Simulation summary

With rev-vdW-DF2, we obtain for MoOCl₄(ads) on H-precovered Mo(110) with an H areal density of 10.7 × 10^14 cm⁻² (1.12 nm² surface supercell) (remark: an adsorbed state may be short-lived; it may split as it lands) a Bader charge on the adsorbate (net) of -1.99 e, a ΔΦ_ads of 0.83 eV and a maximum harmonic vibrational wavenumber of the adsorbate of 486 cm⁻¹.

Calculations on Zn(Me-amd) adsorbed on Rh(111) (Me-amd: N,N'-dimethylacetamidinate) with rev-vdW-DF2 yield a Bader charge on the adsorbate (net) of 0.12 e, a change in work function due to adsorption of one adsorbate per 1.01 nm² of -1.63 eV and a maximum harmonic vibrational wavenumber of the adsorbate of 3079 cm⁻¹.

Calculations on Al(iBu)3 adsorbed on α-cristobalite SiO2(101) with 4.9 single silanols per nm² (coverage 0.61 per nm², intact) with r²SCAN+rVV10 yield a Bader charge on the adsorbate (net, positive for electron loss) of 0.06 e and a vacuum-level change caused by the adsorbate of 0.15 eV.

With rev-vdW-DF2, we obtain for Ru(CH₃C(CH₂)CHC(CH₂)CH₂) on the Ru(101̄5) surface a Bader charge on the adsorbate (net) of -0.30 e, a change in work function due to adsorption of one adsorbate per 1.35 nm² of -0.60 eV and a maximum harmonic vibrational wavenumber of the adsorbate of 3136 cm⁻¹.